First-principles data

Q: What does HSE06 give for Cu3Ba2S5 in Cmmm?
A: The density of states within about 0.2 eV of the Fermi level is 0.234 states/eV per atom.

Task: estimate the HSE06 result for Ag3AsSe4 in P-43m.
Answer: density of states within about 0.2 eV of the Fermi level 0.222 states/eV per atom

Task: estimate the HSE06 result for Au6PdCa in I4/mmm.
Answer: density of states within about 0.2 eV of the Fermi level 0.244 states/eV per atom

Q: What does HSE06 give for InTi5 in P-62m ((0001) plane strained biaxially by -1%)?
A: The density of states within about 0.2 eV of the Fermi level is 0.556 states/eV per atom, the energy relative to the unstrained cell is 3.012 meV/atom and the mean in-plane stress, positive in tension is -2.756 GPa.

Q: What does r2SCAN-L give for AlPt2TiLa in I-4m2 (keeping the SrTiPt2Al lattice)?
A: The density of states within about 0.2 eV of the Fermi level is 1.086 states/eV per atom.

Task: estimate the PBEsol result for Ru7Mo in Cmm2.
Answer: density of states within about 0.2 eV of the Fermi level 0.802 states/eV per atom, shear modulus (Hill average) 202.3 GPa, Young's modulus (Hill average) 505.8 GPa, Poisson's ratio (Hill average) 0.250, longitudinal speed of sound in a polycrystal 7.023 km/s and transverse speed of sound in a polycrystal 4.055 km/s

Task: estimate the LDA result for ZrHf2N in Immm.
Answer: density of states within about 0.2 eV of the Fermi level 0.717 states/eV per atom and mean Fermi velocity 3.136 10⁵ m/s

Task: estimate the r2SCAN+SOC result for Li2MgSbS4 in I-42m.
Answer: density of states within about 0.2 eV of the Fermi level 0.412 states/eV per atom

Q: What does r2SCAN give for Sn2YLa in Amm2?
A: The density of states within about 0.2 eV of the Fermi level is 0.630 states/eV per atom, the mean Fermi velocity is 3.859 10⁵ m/s, the Drude plasma energy (mean over directions) is 3.094 eV and the resistivity times mean free path, ρλ (mean over directions) is 22.40 10⁻¹⁶ Ω m².

Task: estimate the vdW-DF-cx result for ZrAl in P4/nmm (keeping the MgZr lattice).
Answer: density of states within about 0.2 eV of the Fermi level 0.889 states/eV per atom and mean Fermi velocity 2.905 10⁵ m/s

Q: What does N12 give for Al4AsSbBi2 in P2/m?
A: The density of states within about 0.2 eV of the Fermi level is 0.406 states/eV per atom.

Task: estimate the LDA result for PdPtTiMg in F-43m.
Answer: density of states within about 0.2 eV of the Fermi level 0.816 states/eV per atom and mean Fermi velocity 3.557 10⁵ m/s

Task: estimate the optB88-vdW+SOC result for WTi4C4 in I4/m.
Answer: density of states within about 0.2 eV of the Fermi level 0.432 states/eV per atom

Q: What does PBEsol give for Nb3AsP2 in P-6m2?
A: The density of states within about 0.2 eV of the Fermi level is 0.264 states/eV per atom, the shear modulus (Hill average) is 116.5 GPa, the Young's modulus (Hill average) is 290.3 GPa, the elastic constant C11 is 268.5 GPa, the elastic constant C12 is 111.3 GPa and the elastic constant C13 is 152.7 GPa.

Task: estimate the PBEsol result for TiLa2Te in R-3m (remark: not the ground state).
Answer: density of states within about 0.2 eV of the Fermi level 1.577 states/eV per atom, mean Fermi velocity 1.592 10⁵ m/s, spin polarisation near the Fermi level 54.11 %, shear modulus (Hill average) 12.18 GPa, Young's modulus (Hill average) 33.48 GPa and elastic constant C11 59.60 GPa

Q: What does r2SCAN+SOC give for CaIr2C2 in Fddd?
A: The density of states within about 0.2 eV of the Fermi level is 0.415 states/eV per atom.

Q: What does HSE06 give for LaIr2P2 in I4/mmm (at 6 GPa)?
A: The density of states within about 0.2 eV of the Fermi level is 0.421 states/eV per atom.

Task: estimate the HSEsol result for YPdSi2 in R-3m (on the lattice of YPdGe2).
Answer: density of states within about 0.2 eV of the Fermi level 0.304 states/eV per atom and mean Fermi velocity 7.053 10⁵ m/s

Task: estimate the HSE03 result for RhPtAl2 in P4/mmm.
Answer: density of states within about 0.2 eV of the Fermi level 0.208 states/eV per atom, mean Fermi velocity 10.13 10⁵ m/s, shear modulus (Hill average) 98.02 GPa, Young's modulus (Hill average) 254.5 GPa, Poisson's ratio (Hill average) 0.298 and longitudinal speed of sound in a polycrystal 5.662 km/s

Task: estimate the r2SCAN result for Ni3Si in I4/mmm.
Answer: density of states within about 0.2 eV of the Fermi level 0.595 states/eV per atom, mean Fermi velocity 3.867 10⁵ m/s, Drude plasma energy (mean over directions) 5.370 eV, Drude plasma energy (in the basal plane) 4.420 eV, Drude plasma energy (along c) 6.886 eV and resistivity times mean free path, ρλ (mean over directions) 8.531 10⁻¹⁶ Ω m²

Task: estimate the PBEsol result for CaAu2Ge2 in I4/mmm (on the lattice of CaPd2Ge2).
Answer: density of states within about 0.2 eV of the Fermi level 0.267 states/eV per atom, Drude plasma energy (mean over directions) 5.779 eV, Drude plasma energy (in the basal plane) 5.345 eV, Drude plasma energy (along c) 6.562 eV, resistivity times mean free path, ρλ (mean over directions) 14.38 10⁻¹⁶ Ω m² and resistivity times mean free path, ρλ (in the basal plane) 16.64 10⁻¹⁶ Ω m²

Q: What does HSE06 give for Rh2YB2C in I4/mmm?
A: The density of states within about 0.2 eV of the Fermi level is 0.219 states/eV per atom.

Task: estimate the BEEF-vdW result for WNbO4 in P2/m.
Answer: density of states within about 0.2 eV of the Fermi level 0.504 states/eV per atom

Q: What does LDA+SOC give for AgPdSrBa in Amm2?
A: The density of states within about 0.2 eV of the Fermi level is 0.509 states/eV per atom and the mean Fermi velocity is 4.866 10⁵ m/s.

Task: estimate the LDA (VWN) result for SnAl4 in I4/m.
Answer: density of states within about 0.2 eV of the Fermi level 0.431 states/eV per atom

Task: estimate the r2SCAN result for RhScGe in P-62m.
Answer: density of states within about 0.2 eV of the Fermi level 0.359 states/eV per atom

Task: estimate the HSE06 result for Mg2CuPd in P4/mmm (remark: doubtful).
Answer: density of states within about 0.2 eV of the Fermi level 0.246 states/eV per atom and mean Fermi velocity 11.89 10⁵ m/s

Task: estimate the MS2 result for PdNbTiHf in P4mm.
Answer: density of states within about 0.2 eV of the Fermi level 0.830 states/eV per atom and mean Fermi velocity 3.928 10⁵ m/s

Q: What does PBEsol give for CrBaF6 in R-3m (under biaxial strain of +1% in the (0001) plane, other dimensions fixed)?
A: The density of states within about 0.2 eV of the Fermi level is 0.920 states/eV per atom, the spin polarisation near the Fermi level is 100 %, the largest spin moment on one atom is 1.696 μB, the energy relative to the unstrained cell is 1.154 meV/atom and the mean in-plane stress, positive in tension is 1.207 GPa.

Task: estimate the rev-vdW-DF2 result for CuSe2 in P6_3/mmc.
Answer: density of states within about 0.2 eV of the Fermi level 0.538 states/eV per atom

Task: estimate the BEEF-vdW result for Y3Zn2Ga in P-3m1.
Answer: density of states within about 0.2 eV of the Fermi level 0.923 states/eV per atom

Q: What does LDA give for Al2NP in P-4m2 (remark: doubtful: the average over energy may be far from the value at the Fermi level itself, and can even change the other way)?
A: The density of states within about 0.2 eV of the Fermi level is 0.140 states/eV per atom.